Computed values

LiHf2TiN4 (I-4m2) / r2SCAN meta-GGA / formation energy: -1.75 eV/atom
La3O2NSe (R3m) / r2SCAN meta-GGA / static dielectric constant: 23.7
cubic antiperovskite Ni3ZnN / r2SCAN meta-GGA / plasma energy in r2SCAN: 3.73 eV / resistivity at 300 K of a square wire 8 nm wide in r2SCAN: 75.0 μΩ cm / phonon-limited resistivity at 77 K by Ziman's formula in r2SCAN: 10.49 μΩ cm / rise of the phonon-limited resistivity with temperature at 300 K in r2SCAN: 0.36 % per K / Drude lifetime of the electrons at 300 K: 6.0 fs / ratio of the highest to the lowest resistivity by direction in r2SCAN: 1
YMgPb (P63/mmc) / r2SCAN meta-GGA / magnetic moment: 0.00 μB/atom
CuCd2I5 (P21/m) / r2SCAN+rVV10 / volume: 34.0 Å³/atom
indium orthoniobate (InNbO4) (P2/c) / r2SCAN with independent particles and G0W0's gap / electronic permittivity by independent particles: 4.51
Rh3Pt4Cu2 (C2/m) / r2SCAN+rVV10 / formation energy: -0.05 eV/atom
Ba2H3I (P-3m1) / HSE06 hybrid DFT / theoretical least direct gap: 3.56 eV
GaSiS (P-3m1) / r2SCAN+rVV10 / density: 3.38 g/cm³ / cohesive energy: 4.13 eV/atom
Pb2SnBrF5 (Cm) / r2SCAN+rVV10 / formation energy: -2.32 eV/atom
SrBi2Po4 (R-3m) / r2SCAN with spin-orbit coupling / inversion energy by r2SCAN (negative if inverted): -0.60 eV
indium trichloride (InCl3) (C2/m) / HSE06 hybrid DFT / theoretical band gap: 4.76 eV